{"compound": "Al2O3", "space_group": "R-3c", "system": "corundum-type, [2-1-10] tensile loading, remaining stresses kept at zero", "method": "DFT (r2SCAN)", "elastic modulus E in the small-strain limit [GPa]": 434}
{"compound": "Cu", "space_group": "Fm-3m", "system": "in tension along [110], other stresses relaxed", "method": "DFT (r2SCAN)", "elastic modulus E in the small-strain limit [GPa]": 159}
{"compound": "TiN", "space_group": "Fm-3m", "system": "under uniaxial compression along [100], all other stress components relaxed", "method": "DFT (r2SCAN)", "elastic modulus E in the small-strain limit [GPa]": 585}
{"compound": "C", "space_group": "Fd-3m", "system": "in tension along [111], other stresses relaxed", "method": "DFT (r2SCAN)", "elastic modulus E in the small-strain limit [GPa]": 1235}